DFT results

Within G0W0 from r2SCAN, In5CdS8 (space group #216) is found to have a narrowing of the bands at the Fermi level by G0W0 from r2SCAN of -9 %, an occupied bandwidth by G0W0 from r2SCAN of 1.68 eV and a quasiparticle weight Z at the Fermi level by G0W0 from r2SCAN of 0.67.
Within r2SCAN+U, VPbO3 (space group #74) is found to have a formation energy of -2.06 eV per atom.
Within r2SCAN+rVV10, the (11-20) surface of Mg2InSbTe2 (space group P63mc) is found to have an ionization energy of 5.40 eV.
InGe2O6 (space group P-31m) was studied in r2SCAN+rVV10, where its largest atomic moment equals 0.37 μB, its magnetisation equals 0.00 T and its lead of parallel spins over the best other order equals -6 meV per magnetic atom.